DFT results

Formula; Symmetry; System; Theory; Remark; Result
2H-WSe2; -; (Vac_Se–Ta_W) defect complex, 2H polytype, at the measured lattice, charge -1, atom: Se with 2 W at 2.50 Å and 1 Ta at 2.54 Å, 2.5 Å from the defect; r²SCAN ΔSCF; such values missed their lab check, which had only other elements; "binding-energy shift of the Se 3d photoemission peak from its position in the defect-free material -0.70 eV; initial-state contribution to the Se 3d core-level shift relative to the perfect crystal -0.73 eV; core-hole screening component of the selenium 3d XPS chemical shift vs. the defect-free crystal 0.03 eV"
wurtzite GaN; P63mc; In on Ga's site next to Mn on Ga's site, charge +1, spin 3/2, about C1 symmetry, nucleus: Mn with 4 N at 1.86 to 1.93 Å, part of the defect and with the most spin; r²SCAN on HSE06 geometries; "transition-metal guests' couplings missed their lab check; the orbital term is left out, and may be large"; "isotropic ⁵⁵Mn HFC a_iso -64.8 MHz; A_aniso(⁵⁵Mn) (A∥ = A_iso + 2A_aniso) -22.9 MHz"
CaSi; Cmcm; (Vac_Ca–C_i) defect complex; DFT (PBEsol); "not checked against measurements; only metastable, as the same atoms are lower as a pair"; "relative formation energy of C (most stable site = 0) under extreme Ca-rich conditions, at which a native defect forms at no energy cost 4.58 eV; relative formation energy of C (most stable site = 0) under extreme Si-rich conditions, at which a native defect forms at no energy cost 0.77 eV; formation energy relative to the most stable C site, at the midpoint of the chemical potential range 2.04 eV"
BN; F-43m; (Vac_B–Ti_B) defect complex, in the lowest-energy configuration along its migration path; hybrid DFT (HSE06); not checked against measurements; "lowest principal elastic dipole moment at charge -2 and EF = Ev (positive sign: defect expands the lattice) 11.4 eV; elastic dipole tensor, middle principal component, q = -2, EF at VBM, positive if the defect expands the lattice 33.7 eV; maximum principal elastic dipole, charge -2, EF − E_VBM = 0 (positive for expansion) 43.6 eV"
single Co adatom on the Ru(0001) surface whose outermost layer is one-quarter W; -; -; r²SCAN+rVV10; "not checked against measurements; the added element's arrangement is assumed"; Ea for hopping along the fast-diffusion direction 0.267 eV
bare W(110) surface; -; "C atom (in C6H5S; bonded to H and 2 C, and to W of the surface; C-C 1.44 to 1.47 Å, C-surface W 2.20 Å; one of 2 alike) of reacted PhSH (split into C6H5S (on W) and H (on W)), adsorption density 0.88 nm⁻²"; RPBE ΔSCF on r²SCAN+rVV10 geometries; "not checked against measurements; other products may be lower"; core-level C 1s binding-energy shift (relative to C bonded to H and 2 C in gaseous PhSH, C-C 1.39 Å, the higher in binding energy of 2 such, after adding the adsorbate-free surface's work function) -1.60 eV
OH-terminated α-cristobalite SiO2(101) with 4.9 single Si-OH groups per nm²; -; band of the symmetric C-H stretch of CH2 bonded to C and O (one mode per cell) at the reacting site after the step O-H* + SiMe3(OEt) → O-SiMe2(OEt)* + CH4, in-plane cell area of 1.6 nm²; r²SCAN+rVV10; "not checked against measurements; the product may have lower forms"; per-cell infrared absorption intensity for light polarized normal to the surface 31 km/mol
amorphous indium gallium zinc oxide with an atomic ratio of In:Ga:Zn = 2:3:1; -; O atom (of those within 4 Å) whose 1s level changes most at an O vacancy (charge 0); HSE06 on r²SCAN geometries; "such values missed their lab check; a learned potential made the glass; some sites may ionize in a larger cell; some sites include a lasting rearrangement of the glass"; "¹⁷O C_Q magnitude (mean of the 3 sites with 3 In and 1 Zn neighbors) 2.79 MHz; ¹⁷O C_Q magnitude (mean of the 5 sites with 1 In and 2 Ga neighbors) 5.30 MHz; site-averaged ¹⁷O quadrupolar coupling magnitude abs(C_Q) over 4 sites bonded to 1 In, 1 Ga and 1 Zn 4.22 MHz"
(-111) surface of HfF4; -; reaction Hf(CH3)3* + F* → Hf vacancy + HfF(CH3)3(g) at a top Hf atom (originally bonded to 6 F), surface area of 1.78 nm² per cell; r²SCAN+rVV10; not checked against measurements; energy required for desorption of the etch product 2.20 eV
5-layer stack of H-MoTe2 in AbA BcB CaC BcB AbA stacking; -; anion positions in capital letters, lowest atomic plane first; rev-vdW-DF2; not checked against measurements; "VBM relative to the vacuum level above -4.910 eV; CBM vs. vacuum (top surface) -4.099 eV"
amorphous In-Ga oxide (In:Ga = 1:1); -; "O atom (bonded to 4 In; 3.70 Å from the defect) at an O vacancy (charge +2; the missing O was bonded to 3 In and 1 Ga; nearest metals In at 2.4 Å, In at 2.4 Å, Ga at 2.5 Å, In at 2.6 Å and Ga at 3.1 Å)"; DFT (r2SCAN); "not checked against measurements; a learned potential made the glass; includes a lasting rearrangement of the glass; without the cell's charged background, about 0.2 eV higher per unit of positive charge; with the core hole its sign may differ"; "initial-state O 1s core-level binding energy shift relative to the O average in the defect-free film 0.16 eV; initial-state ΔBE(O 1s) vs. the same atom without the defect 0.03 eV"
amorphous-phase TiO2; -; reaction Ti-O + H2S → Ti-SH + H-O of one molecule with one Ti-O bond, lowest obtained in a survey of bonds of the same type; PBE0-D3(BJ) on r²SCAN+rVV10 geometries; "barely checked against measurements; a learned potential made the glass; probably about 0.2 eV too low, to judge by coupled cluster on molecules; the search is unsure in glasses with a metal; the molecule may have easier ways to react; the attacked bond doesn't fully break; includes a lasting rearrangement of the glass"; TS energy (relative to the isolated molecule and bare glass) 0.61 eV
Sb substituting for Si at the coincidence interface of Pnma NiSi(010) with two sheets of graphene; -; one solute atom per 1.13 nm², matched at 4:21 surface cells, rotated by 12.6°, graphene strained by 2.4% and 1%; rev-vdW-DF2; "the same calculation in r2SCAN missed its lab check; an idealized interface, with no sites tried inside the graphene"; solute-induced change in the work of separation per solute atom in the Rice-Wang model, solute on the NiSi side after fracture (negative = embrittling) -0.12 eV
Si0.5Ge0.5(100)-2×1 with 1 ML of H (one on every dimer atom); -; Ta atom (bonded to H and 5 Cl) of intact adsorbed TaCl5, adsorption density 0.82 nm⁻²; r²SCAN+rVV10; one random arrangement of the alloy; "bond distance R(Ta–H) 1.99 Å; Ta-Cl bond length (min) 2.26 Å; longest Ta–Cl bond length 2.34 Å; height relative to the topmost heavy atom of the surface before adsorption 3.2 Å"
cubic BAs; F-43m; Ta_i defect, in the lowest-energy configuration along its migration path; hybrid DFT (HSE06); not checked against measurements; "lowest principal elastic dipole moment at charge +1 and EF = Ev (positive sign: defect expands the lattice) 12.8 eV; elastic dipole tensor, middle principal component, q = +1, EF at VBM, positive if the defect expands the lattice 12.8 eV; maximum principal elastic dipole, charge +1, EF − E_VBM = 0 (positive for expansion) 39.8 eV"
WO3; P2_1/c; Au_W defect; DFT (r2SCAN); this charge state isn't settled; "nearest-neighbour Au–O distance, charge state +1 1.93 Å; distance of the Au atom from the lattice site, charge +1 0.76 Å"